Computed values

Within AM05, Ti$_5$Ga in Cmmm, No. 65 (uniaxial strain ε = +3% along [001]) is found to have a density of states within about 0.2 eV of the Fermi level of 1.302 states/eV per atom.

ScCoC$_2$ in Amm2, No. 38 was studied in revTPSS, where its density of states within about 0.2 eV of the Fermi level equals 0.386 states/eV per atom and its mean Fermi velocity equals 2.815 10⁵ m/s.

Within vdW-DF-cx, BaNiSn$_3$ in I4mm, No. 107 (ε$_{biax}$ = +2% in the (001) plane) is found to have a density of states within about 0.2 eV of the Fermi level of 0.409 states/eV per atom, an energy relative to the unstrained cell of 7.239 meV/atom and a mean in-plane stress, positive in tension of 2.088 GPa.

Within TM, CuAu$_2$AgIn in P3m1, No. 156 is found to have a density of states within about 0.2 eV of the Fermi level of 0.303 states/eV per atom.

Within AM05, Hf$_3$ZrCN$_3$ in Pm-3m, No. 221 is found to have a density of states within about 0.2 eV of the Fermi level of 0.268 states/eV per atom.

WC-type MoC (ε$_{biax}$ = +1% in the (10-10) plane) was studied in r2SCAN, where its density of states within about 0.2 eV of the Fermi level equals 0.198 states/eV per atom, its mean Fermi velocity equals 5.720 10⁵ m/s, its energy relative to the unstrained cell equals 5.046 meV/atom and its mean in-plane stress, positive in tension equals 7.827 GPa.

Within PBEsol, TiPdNiGa in F-43m, No. 216 is found to have a density of states within about 0.2 eV of the Fermi level of 0.825 states/eV per atom and a mean Fermi velocity of 2.959 10⁵ m/s.

Within PBEsol, CoPt in P4/nmm, No. 129 is found to have a density of states within about 0.2 eV of the Fermi level of 0.965 states/eV per atom, a mean Fermi velocity of 3.919 10⁵ m/s, a spin polarisation near the Fermi level of -45.82 %, a shear modulus (Hill average) of 116.1 GPa, a Young's modulus (Hill average) of 303.0 GPa and an elastic constant C11 of 479.6 GPa. As measured, CoPt (phase not stated) has a Young's modulus of 196.13 GPa (tempered after quenching, partly ordered).